DFT results

Compound & Symmetry & System & Theory & Remark & Result \\
\hline
wurtzite ZnO & P63mc & Mg on Zn's site next to a vacancy of O, net spin 0 μB at charge +2 and 1 μB at charge +1 & HSE06 & one charge is never the lowest (negative U); the pair isn't bound at some charges; such barriers missed their lab check, and real ones can be far lower & classical activation energy for hole capture at charge +1, from the CC diagram 0.11 eV \\
dissociation step *HCOOH → *HCO + *OH on Cl/Rh(211) with 5.6 Cl atoms per nm² already on the surface & - & periodic surface cell of 1.07 square nanometres & RPBE//rev-vdW-DF2 & the barrier may be too high, as the path starts above the reactants' lowest state; the layer rearranges into a higher form than its reference, and a lower one may exist; the reactant is unbound in this method, so this means little & reaction barrier measured from the adsorbed reactant 1.45 eV \\
amorphous In-Ga-Zn oxide (In:Ga:Zn = 1:1:4) & - & H atom (of a hydroxyl; nearest O at 1.002 and 1.60 Å; its O has Zn at 1.98 Å (which has 3 O), Zn at 2.01 Å (4 O), Zn at 2.15 Å (5 O)) at interstitial H (charge -1; as a hydroxyl; nearest metals Zn at 2.3 Å, Zn at 2.7 Å, Zn at 2.7 Å, Ga at 2.8 Å and In at 2.8 Å) & HSE06 on r2SCAN geometries & such values missed their lab check, which had only other elements; a learned potential made the glass; metals trap two of the electrons, and in HSE06 such forms are almost never as stable as charge +1; includes a lasting rearrangement of the glass & electric quadrupole coupling constant C_Q of the ²H nucleus 0.188 MHz; η_Q 0.03 \\
4H-SiC & - & (Ti_{Si} + Sc_{Si}) complex, 4H polytype, charge 0, spin 1/2, on the quasi-cubic site of Si and the quasi-cubic site of Si, about C1 symmetry, nucleus: C with 3 Si at 1.86 to 1.88 Å and 1 Sc at 2.17 Å, with the most spin & r2SCAN on HSE06 geometries & in a test radical the isotropic part was over 25% off the all-electron value & ¹³C Fermi contact term a 93.1 MHz; dipolar part of the ¹³C hyperfine interaction, (A∥ − A_iso)/2 51.5 MHz \\
Mo(C6H6)* decomposition to Mo* + C6H6* on Mo(321) in the presence of 16.2 preadsorbed O per nm² & - & periodic surface cell of 1.11 square nanometres & harmonic transition-state theory on optB88-vdW//rev-vdW-DF2 & the same calculation in rev-vdW-DF2 missed its lab check on clean surfaces' barriers; the surface itself rearranges; the layer rearranges into a higher form than its reference, and a lower one may exist; a lower path may have been missed; only an estimate, as no saddle converged & log10 of the reverse reaction rate per site in s⁻¹ at unit coverages and 300 °C 13.1 \\
HfO2(-111) (monoclinic, clean surface) & - & band of the rock of CH3 bonded to Si (the 2nd highest in wavenumber of 3 such; one mode per cell) at the reacting site after the step SiMe2(NMe2)2 → SiMe2(NMe2)* + NMe2*, slab model with a cell area of 1.3 nm² & rev-vdW-DF2 & such values missed their lab check in r2SCAN+rVV10; the product may have lower forms & ω_harm 727 1/cm \\
ZrHfO4 & P-1, #2 & Fe_{Zr}, chemically ordered alloy & r2SCAN & this charge state isn't settled & nearest-neighbor Fe-O distance (charge state +3) 1.77 angstrom; Δr(Fe) from the lattice site, q = +3 0.46 angstrom \\
single oxygen vacancy near the interface between (100)-oriented orthorhombic HfO2 and the amorphous SiO2 beneath it & - & 1.9 Å into the amorphous SiO2 from interface 1, total charge 0, reaction: Si-Si + H2 → Si-H + H-Si & HISS & one path at one site in one model; may include a change elsewhere in the stack; not checked against measurements & initial-state energy, E_IS, with the lone neutral site and H2 in the gas phase as the energy zero 0.18 eV; saddle-point energy relative to the neutral site and H2 at infinite separation 2.73 eV \\
S replacing Si at the NiSi2(111)/α-quartz SiO2(0001) coincidence interface (Si-terminated NiSi2, O-terminated SiO2) & - & optimal segregation site, A = 0.88 nm² per solute, coincidence lattice of 7:4 surface meshes, azimuthal rotation 19.1°, SiO2 strained by 2.4% and 2.4% & r2SCAN & an idealized interface, with no sites tried inside the SiO2; the partner has distorted & d_min(S-Si) at the S solute 2.19 angstrom; d_min(S-Ni) at the S solute 2.25 angstrom; d_min(S-O) at the S solute 2.87 angstrom; QTAIM charge of the S solute -1.25 e; Voronoi volume V_V of solute S 20.0 Å³ \\
B1 PbS & - & Ta_{Pb}, best-case growth conditions for incorporation, μ_Ta = -1.4 eV and μ_Pb = 0 eV with the elemental standard states as zero & r2SCAN+rVV10 with HSE06 band edges + a hydrogenic model with r2SCAN's band mass & not checked against measurements & formation energy in the +2 charge state with the Fermi level at the valence band maximum 0.22 eV; formation energy in the +1 charge state with the Fermi level at the valence band maximum 1.02 eV; formation energy in the 0 charge state with the Fermi level at the valence band maximum 1.82 eV \\
the gas-phase dissociative ionization e⁻ + YH(OiPr)2 → YH(OiPr) + OiPr⁺ (rearranged) + 2 e⁻ & - & - & r2SCAN-D4//ωB97X-D3(BJ) & not checked against measurements & thermochemical onset at 0 K 10.44 eV \\
monoclinic (P21/c) Hf0.5Zr0.5O2 with C on 3.12% of the anion sites and compensating vacancies on 3.12% of the O sites & - & stress-free, one quasi-random Hf16Zr16C2O60 cell & HSE06 & not checked against measurements & shortest axis of the pseudocubic unit cell 5.146 angstrom; intermediate pseudo-cubic cell parameter 5.202 angstrom; longest pseudocubic lattice constant 5.315 angstrom \\
aqueous cleavage of the In-N bond of InF2(H2O)-NHIn(OH)2(H2O) (a cluster model of InN) by H2O2 (keeping its O-O bond) & - & 3 additional explicit waters, etchant concentration 1 mol/L, via initial coordination of the entering group to the metal & ωB97M-V/C-PCM//B3LYP-D4 & this method missed its lab check; the metal has fewer neighbors than in many solids, so may react far more easily than its film; the metal may hold too few waters; ωB97M-V's barriers on metals are below measured ones; forms with a further bridge, which can be much lower, were left out & Gibbs energy of activation at 25 °C taken as the largest increase from the reactants or any preceding minimum 71.3 kJ/mol; per-bond log10 TST rate (rate in s⁻¹) for 1 M etchant at T = 25 °C 0.3 \\
amorphous In-Ga-Zn oxide (In:Ga:Zn = 5:1:6) & - & O atom (bonded to 3 In and 1 Zn at 2.08 to 2.30 Å), defect-free, quenched sample 5 & r2SCAN & such values missed their lab check; a learned potential made the glass & ¹⁷O C_Q 4.28 MHz; η_Q 0.19 \\
monolayer TaOBrI in the NbOI2 structure, Br on the upper side and I on the lower side & - & nonpolar reference, at the polar phase's lattice & LDA & not checked against measurements; it has no polar well & ΔE relative to the polar phase 0.0 meV per 8-atom cell \\
zinc-blende InP & F-43m & N on P's site next to a vacancy of P, charge 0, spin 1/2, about C1 symmetry, nucleus: In with 4 P at 2.56 to 2.57 Å, 4.27 Å from the atom with the most spin & DD-PBE0 on HSE06 geometries & this charge is never the stable one; the isotropic part lacks core polarization & isotropic part of the ¹¹⁵In hyperfine interaction 105 MHz; anisotropic ¹¹⁵In hyperfine interaction constant b (A∥ = a + 2b) 4.83 MHz \\
Mn-substituted InAs (F-43m, 3.12% Mn occupancy on the In site, 5.6×10²⁰ cm⁻³) & - & periodic impurity array (q = 0), undoped r2SCAN+rVV10 latt. params., w/o SOC & TASK on r2SCAN geometries & the same calculation in HSE06 missed its lab check & computed change in E_g on adding as many holes to the undoped host in jellium 0.012 eV; optical gap widening in a charged cell of the undoped host with as many holes and a uniform negative background 0.376 eV; m*_h,opt of the undoped host at matched carrier density with jellium compensation 0.462 m_e; ħω_p (unscreened, undoped host with jellium background, equal hole density) 1.29 eV \\
β-Si3N4(0001) with 6.0 OH and 6.0 NH per nm² & - & etch step (*N)2(*NH)SiF + HF(g) → (*N)2SiF2···*NH2 (HF adding across the Si-N back bond (to *NH), with a neighbouring group of the surface as the proton's relay), 1.50 nm² cell & HSE06-D3(BJ)//r2SCAN+rVV10 & r2SCAN+rVV10 missed its lab check on barriers; the surface is metastable, as it has a lower form & forward barrier from the adsorbed state 1.37 eV \\
low quartz (SiO2) & - & (S_{O} + Mg_{Si}) complex, charge -1, spin 1/2, about C1 symmetry, nucleus: Mg with 3 O at 1.83 to 1.89 Å and 1 S at 2.53 Å, part of the defect, 2.53 Å from the atom with the most spin & DD-PBE0 on HSE06 geometries & - & ²⁵Mg quadrupolar coupling constant C_Q 27.4 MHz; Voronoi spin population of the atom -0.003 electrons \\
monoclinic Ga2O3 & - & (Li_{i} + Be_{Ga}) complex, charge +1, spin 1/2, on the Ga site with 4 O at a mean 1.84 Å, about Cs symmetry, nucleus: Ga with 6 O at 1.91 to 2.08 Å, 2.08 Å from the atom with the most spin, mean of 2 alike & HSE06 & the isotropic part lacks core polarization & smallest-magnitude principal value of the ⁶⁹Ga hyperfine tensor -51.9 MHz; middle principal value of A(⁶⁹Ga) by magnitude -52.8 MHz; largest-magnitude principal value of the ⁶⁹Ga hyperfine tensor -53.7 MHz \\
P diffusion along the coincidence interface of Ru(0001) with Ti-terminated TiN(111) & - & 16:13 coincidence cell, rotation angle 13.9°, TiN strained by 0.3% and 0.3% & r2SCAN & this method missed its lab check; an idealized interface & Q along [2-1-10] (formation + migration) 3.59 eV; Q along [01-10] (formation + migration) 3.59 eV; minimum activation energy over directions, referenced to bulk diffusion -0.03 eV; activation energy in the easiest direction minus the bulk value, plus the segregation energy -1.42 eV \\
AlGaSb2 & P-4m2, #115 & Rh_{Al}, chemically ordered alloy & r2SCAN+rVV10 with HSE06 band edges & a lower state may be missing & ZPL position for electron capture by a center of charge +1 0.68 eV \\
protolytic elimination of CH4 from In(CH3)3 + HBr to form In(CH3)2Br in the gas phase & - & - & PW6B95-D3(BJ)//ωB97X-D3(BJ) & - & enthalpy change from reactants to products at 298 K -185.6 kJ/mol \\
zinc-blende GaP & F-43m & Sb on Ga's site, net spin 1 μB at charge +1 and 0 μB at charge 0 & r2SCAN + one-dimensional multiphonon theory with HSE06 coupling & other routes probably dominate; such values missed their lab check badly, and real capture can be far faster & direct nonradiative multiphonon hole capture cross section at room temperature, initial charge state 0 2e-24 cm² \\
amorphous indium-zinc oxide (2:1 In:Zn) & - & Zn atom (bonded to 4 O; 2.46 Å from the defect) at interstitial H (charge -1; as a hydroxyl; nearest metals Zn at 2.5 Å, In at 2.5 Å, Zn at 2.5 Å, In at 2.9 Å and Zn at 3.1 Å) & HSE06 on r2SCAN geometries & such values missed their lab check; a learned potential made the glass; it may ionize in a larger cell; metals trap two of the electrons, and in HSE06 such forms are almost never as stable as charge +1 & zinc-67 quadrupolar coupling C_Q 16.1 MHz \\
gas-phase dissociative ionization e⁻ + NiCl2(tmeda) → NiCl2 + tmeda⁺ + 2 e⁻ & - & tmeda: tetramethylethylenediamine & PBE0-D3(BJ)//ωB97X-D3(BJ) & not checked against measurements & thermochemical onset at 0 K 9.12 eV \\
pristine (101) facet of anatase TiO2 & - & C atom (bonded to H and 3 F) of intact adsorbed CHF3, adsorbed at an areal density of 0.86/nm² & PBEsol ΔSCF on r2SCAN+rVV10 geometries & its lab check passed, but had no case like this & E_B(C 1s) (adsorbate-free surface E_vac = 0, calibrated to one experimental line) 297.49 eV \\
ZnGaInO4 & P2/m, #10 & (W_{In} + N_{O}) complex, Ga and Zn ordered in rows, charge +1, spin 1/2, on the In site with 6 O at a mean 2.19 Å and the O site with 1 Ga and 3 In at a mean 2.15 Å, about Cs symmetry, nucleus: O with 1 W at 2.02 Å, 1 Zn at 2.04 Å and 2 In at 2.22 to 2.23 Å, 2.02 Å from the atom with the most spin, mean of 2 alike & HSE06 & sensitive to the k-mesh; the sign means little, as η is near 1 & C_Q(¹⁷O) -1.20 MHz; quadrupolar asymmetry parameter η_Q 0.93 \\
Ge-Si bond oxidation by H2O2 + NH3 in water (SiGe, cluster model GeH3-SiH3) & - & +3 explicit H2O, [preassociated etchant] = 1 M, stepwise oxidation & LC-ωPBE-D3(BJ)/SMD//B3LYP-D4 & this method missed its lab check; ωB97M-V's barriers for Ge and SiGe are far above those from measured etch rates & Gibbs energy of activation at 25 °C taken as the largest increase from the reactants or any preceding minimum 103.0 kJ/mol; per-bond log10 TST rate (rate in s⁻¹) for 1 M preassociated etchant at T = 25 °C -5.2 \\
gas-phase TS for protolytic formation of NbF2I3 from NbF3I2 and HI with release of HF & - & singlet reaction channel & ωB97X-D3(BJ) & - & length of the forming H–F bond 1.28 angstrom; Mayer bond order (MBO) of the H–F bond being formed 0.29 \\
RhSi & Pnma & interstitial C, most stable site, C taken from CH4 with release of H2 & r2SCAN+rVV10 on rescaled r2SCAN geometries & not checked against measurements & solution energy without ZPE correction 4.50 eV; solution energy with zero-point vibrational energy (ZPVE) evaluated at the r2SCAN level 3.94 eV \\
diffusion of subsurface Cl toward the Si-terminated NbSi2(10-12) surface & - & from the preferred subsurface site in the top 2.15 Å to the preferred adsorption site, at 1.0 Cl atoms per nm² & rev-vdW-DF2 & not checked against measurements; a host atom moved far off its site; metastable, as a structure with a displaced host atom lies over 1 eV lower; a lower route may have been missed; not the effective barrier, as the route passes a lower minimum that would trap the atom & saddle-point energy relative to the initial site, ZPE not included 0.17 eV \\